Computed values

Formula  Space group  System  Functional  Remark  Result
gas-phase reaction Al(N(CH3)2)2(acac) → Al(N(CH3)2)(CH3N)(acac) + CH3  -  acac: acetylacetonate  a collision-limit estimate on ωB97M(2)//PBE0-D3(BJ) with Lindemann falloff  not checked against measurements  log10 of the upper-bound rate coefficient in s⁻¹ (300 °C, 100 Pa N2 buffer gas) -13.7
clean C54-TiSi2(001) surface  -  reaction [C4H9O3P]H* + MoCl5 → [C4H9O3P]MoCl4* + HCl at a full inhibitor layer of butylphosphonic acid (bound by BuPO3H2 → PC4H10O3* + H*; 3.8 per nm²), supercell area of 1.57 nm²  optB88-vdW//r2SCAN+rVV10  not checked against measurements; from a constrained structure, not a true saddle; the constraint may raise the top; the products lie above the transition state; the slab has a lower form  TS energy relative to separated reactants -0.64 eV
isolated neutral C–Si diatomic system  -  lowest state found, E(AB) − E(A) − E(B)  scalar-relativistic PBE0  not checked against measurements  E_int at R = 0.7 Å 85.77 eV; E_int at R = 0.8 Å 54.87 eV; E_int at R = 0.9 Å 34.82 eV; E_int at R = 1 Å 20.78 eV; E_int at R = 1.1 Å 11.05 eV; E_int at R = 1.2 Å 4.642 eV
GeH2(GeH3)–H + HF reaction in water (Ge–H cleavage, germanium cluster model)  -  3 more waters included explicitly, 1 mol dm⁻³ etchant, proceeds directly with no adduct  r2SCAN-D4/SMD//B3LYP-D4  this method missed its lab check; the change with temperature is unreliable; ωB97M-V's barriers for Ge and SiGe are far above those from measured etch rates  log10 of the reaction rate per bond in 1/s from the Eyring equation at 80 °C with 1 M etchant -7.6
gas-phase reaction MoH2(EtCp)2 → MoH2(EtCp) + EtCp  -  -  r2SCAN+rVV10//PBE0-D3(BJ)  not checked against measurements; a ground state's spin is unsure  molar reaction enthalpy at 298 K 468.5 kJ/mol
Ga2O3 glass  -  one H2 molecule  transition-state theory on r2SCAN on r2SCAN+rVV10 geometries  not checked against measurements; a learned potential made the glass; for the intact gas, which may also react with the glass; uncertain by an order of magnitude or more; a real film may be far more permeable  median log10 gas permeability over 5 cells (mol·m⁻¹·s⁻¹·Pa⁻¹, dilute limit, 25 °C) -47.9; median log10 gas permeability over 5 cells (mol·m⁻¹·s⁻¹·Pa⁻¹, dilute limit, 200 °C) -35.2; median log10 gas permeability over 5 cells (mol·m⁻¹·s⁻¹·Pa⁻¹, dilute limit, 400 °C) -28.8
the reaction MoO(NH2)Cl* → MoO(NH)Cl* + H* on Mo/N-terminated β-Mo2N(001)  -  -  RPBE//rev-vdW-DF2  this method puts whole depositions too far uphill  ΔE_rxn (species adsorbed separately) 0.20 eV
indium gallium zinc oxide (InGaZnO4)  #10  Si_Ga-N_O pair, Ga and Zn ordered in rows, charge 0, C1 symmetry, local vibrational mode: the 2nd highest of 4, mainly a stretch of O-Si  r²SCAN  its lab check passed, but had no case like this  isotopic shift Δν in the harmonic approximation (³⁰Si relative to ²⁸Si at the Si atom of the defect) -9.0 cm^-1; Δω_harm (¹⁴N → ¹⁵N at the defect N) -1.3 cm^-1; Δω_harm (¹⁶O → ¹⁸O at an O site 1.66 Å from the defect Si) -22.1 cm^-1